Calculated properties

RuHfSr₂O₆ (I4/m) was studied in PW91 (remark: doubtful: it includes the strain energy of another functional's geometry), where its formation energy from the elements equals -2.74 eV/atom.

Within PBEsol, BaSrSi4 (I-4m2) is found to have a formation energy from the elements of -0.41 eV/atom.

Within WC, ordered MgSn₁.₅Ge₁.₅O₄ (Pm) is found to have a formation energy from the elements of -1.55 eV/atom.

Within LDA, Sn₂WNbS₈ (Cm) (remark: doubtful: it includes the strain energy of another functional's geometry) is found to have a formation energy from the elements of -0.54 eV/atom.

Within PBEsol, ZrHf₂C₃ (Immm) is found to have a formation energy from the elements of -0.98 eV/atom.

A 2D form of arsenic selenide was studied in MACE-MPA-0 (machine-learned potential) (remark: doubtful: it relaxed to a cell whose proportions differ from the given one's by over 8%), where its formation energy from the elements equals -0.13 eV/atom.

Within r2SCAN, ordered MgS₀.₅Te₀.₅ (P3m1) (remark: doubtful: it includes the strain energy of another functional's geometry) is found to have a formation energy from the elements of -1.30 eV/atom.

Within PBEsol, ordered CoGe₀.₅Si₀.₅ (C2/m) (remark: doubtful: it includes the strain energy of another functional's geometry) is found to have a formation energy from the elements of -0.44 eV/atom.